First-principles data

Sn at the Σ11 (113)[1-10] symmetric tilt grain boundary in fcc Rh, 1.19 solute atoms per nm² | r2SCAN meta-GGA (remark: this method missed its lab check) | segregation energy from its most stable site in bulk Rh (negative if bound) (most stable site): -0.29 eV
Au hopping along the Rh/TiN coincidence interface (Rh(111) ∥ TiN(111), Ti-terminated), matched at 16:13 surface cells, rotated by 13.9°, TiN strained by -0.4% and -0.4% | r2SCAN meta-GGA (remark: this method missed its lab check; an idealized interface; metastable, as the host can rebuild around the defect) | segregation energy from its most stable site in bulk Rh (negative if bound): -0.33 eV
Ag diffusion along the coincidence interface of Rh(111) with Al-terminated α-Al2O3(0001), matched at 3:1 surface cells, rotated by 30°, Al2O3 strained by -2.2% and -2.2% | DFT (PBEsol) (remark: the same calculation in r2SCAN missed its lab check; an idealized interface; the cell's two interfaces act on each other across the thin layer) | segregation energy from its most stable site in bulk Rh (negative if bound): -0.37 eV